fluorinated m-HfO2(001) with 7.6 bridging F/nm², surface Hf atom (bonded to 4 O and 2 F, and to O of the adsorbate; 1.0 Å below the adsorbate-free surface's top heavy atom) beside intact adsorbed HCOOH, adsorbed at an areal density of 0.95/nm²; HSE06 ΔSCF on r2SCAN+rVV10 geometries (remark: its lab check passed, but had no case like this; one of several forms of this termination; the surface is metastable, as it has a lower form; its calibration, in a metal, may not carry over; less sure for a transition metal in a compound); core-level Hf 4f7/2 binding energy (from the vacuum level of the adsorbate-free surface, calibrated to one measured line): 22.95 eV